{"formula": "CaLaCu2", "sg": "Fm-3m", "xc": "r2SCAN meta-GGA", "L* (CIELAB colour)": 73, "a* (CIELAB colour)": -13, "CIELAB b*": -3, "chroma C*": 14}